unsupported 6-cation-layer HfO2 (001) slab cleaved from the monoclinic P21/c phase, p(2×1), clean surfaces, 1 Zr on Hf sites per 53 Å², dopants in the top cation layer; r2SCAN+rVV10 (remark: not checked against measurements); average effective coordination number of Zr 4.5; average Zr bond length 2.048 Å; average atoms-in-molecules (AIM) charge on zirconium 2.60 e; bond-vector change averaged over bonds far from the dopants 0.00 Å